DFT results

At the DFT-r2SCAN level, trigonal Sc24Mg8B32F3 in No. 156 shows a crystallographic density D_x of 3.17 g cm⁻³, an E_hull (compound itself excluded from the hull) of 36 meV per atom, an energy of cohesion of 5.52 eV atom⁻¹ and a Fermi-level density of states of 0.42 per eV per atom.

According to DFT-r2SCAN, rock salt TiN in No. 225 has a crystallographic density D_x of 5.42 g cm⁻³, an energy of cohesion of 6.68 eV atom⁻¹ and a Fermi-level density of states of 0.407 per eV per atom. In the lab, it shows a density of 5.4 g/cm³ (face-centred cubic, 298 K) and a cohesive energy of 6.62 eV per atom (NaCl type).

At the DFT-r2SCAN level, orthorhombic Ni34Zn12N11 in No. 38 shows a crystallographic density D_x of 8.23 g cm⁻³, an E_hull (compound itself excluded from the hull) of 27 meV per atom, an energy of cohesion of 4.16 eV atom⁻¹ and a Fermi-level density of states of 0.55 per eV per atom.

At the DFT-r2SCAN level, Co2HfSi in Fm-3m shows a crystallographic density D_x of 10.43 g cm⁻³, an E_hull (compound itself excluded from the hull) of 62 meV per atom, an energy of cohesion of 5.71 eV atom⁻¹ and a Fermi-level density of states of 0.17 per eV per atom.

At the DFT-r2SCAN level, Zr3C2Bi3 in C2/m shows a crystallographic density D_x of 8.57 g cm⁻³, an E_hull (compound itself excluded from the hull) of 81 meV per atom, an energy of cohesion of 5.50 eV atom⁻¹ and a Fermi-level density of states of 0.30 per eV per atom.

At the DFT-r2SCAN level, cubic HfFe in No. 227 shows a crystallographic density D_x of 11.78 g cm⁻³, an E_hull (compound itself excluded from the hull) of 35 meV per atom, an energy of cohesion of 5.67 eV atom⁻¹ and a Fermi-level density of states of 0.70 per eV per atom.

At the r2SCAN+rVV10 level, orthorhombic Li2CdSe2 in No. 31 shows a crystallographic density D_x of 4.23 g cm⁻³ and an energy of cohesion of 3.11 eV atom⁻¹.

According to DFT-r2SCAN, tetragonal CaAs2O4 in No. 135 has a crystallographic density D_x of 3.49 g cm⁻³, an E_hull (compound itself excluded from the hull) of 89 meV per atom and an energy of cohesion of 4.60 eV atom⁻¹.

At the DFT-r2SCAN level, tetragonal RuTaO4 in No. 113 shows a crystallographic density D_x of 8.59 g cm⁻³, an E_hull (compound itself excluded from the hull) of 20 meV per atom and an energy of cohesion of 6.47 eV atom⁻¹.

At the DFT-r2SCAN level, trigonal Zr3HgPbB4Bi in No. 156 shows a crystallographic density D_x of 8.97 g cm⁻³, an E_hull (compound itself excluded from the hull) of 77 meV per atom, an energy of cohesion of 5.40 eV atom⁻¹ and a Fermi-level density of states of 0.38 per eV per atom.

According to DFT-r2SCAN, rhombohedral TiNb15Co16Ge12Si4 in No. 160 has a crystallographic density D_x of 7.76 g cm⁻³, an E_hull (compound itself excluded from the hull) of 27 meV per atom, an energy of cohesion of 5.58 eV atom⁻¹ and a Fermi-level density of states of 0.33 per eV per atom.

According to DFT-r2SCAN, tetragonal TaMnAl5Si in No. 123 has a crystallographic density D_x of 5.67 g cm⁻³, an E_hull (compound itself excluded from the hull) of 98 meV per atom, an energy of cohesion of 4.44 eV atom⁻¹ and a Fermi-level density of states of 0.34 per eV per atom.